Within GGA-PBE, an isolated sheet of Bi2Te2Se (+1.6% biaxial strain in its plane) is found to have a harmonic mean of the directional hole effective masses of 0.579 mₑ.
Zr2HfBa3O9 [Cmmm] (+3% biaxial strain in the (001) plane) was studied in LAK (remark: doubtful), where its harmonic mean of the directional hole effective masses equals 1.302 mₑ.